DFT results

r²SCAN run on ordered Mg0.5Cd0.5Te0.5S0.5 (Pm), +1.8% shear, axes [001] and [010] finished: strain energy Es = 0.354 meV atom⁻¹, σ_shear = 0.215 GPa
DD-r2SCANH run on Zn4InGaO7 (P63/mmc), -2.4% biaxial strain in the (0001) plane finished: computed bandgap = 3.76 eV; vs experimental value: Zn4InGaO7 (amorphous): optical gap 2.85 eV (298 K, nominal target composition, film Zn content differs, Tauc plot)
PET-OMat-S (machine-learned potential) run on Rh3PtGa2 (P-3m1), lattice parameters set to Rh3NiGa2 values finished: lowest zone-centre optic mode frequency (negative when imaginary) = 86.98 cm-1
GGA-PBEsol run on ScHfZr2N (P4/mmm) finished: lowest zone-centre optic mode frequency (negative when imaginary) = 128.4 cm-1
r²SCAN run on Al7Sn3 (C2/m) finished: formation energy = 0.25 eV per atom
PET-MAD-S 1.6 (machine-learned potential) run on NaPbSeI (R3m) finished: volume per atom = 31.8 Å3/atom
GGA-PBEsol run on BaCaBiTaO6 (R3) finished: GH = 52.45 GPa, Young's modulus (Voigt–Reuss–Hill average) = 137.1 GPa, elastic tensor component C11 = 216.6 GPa, elastic tensor component C12 = 100.2 GPa, elastic tensor component C13 = 75.16 GPa
GGA-PBEsol run on MgAl2GeN4 (Pm) finished: B0 = 176 GPa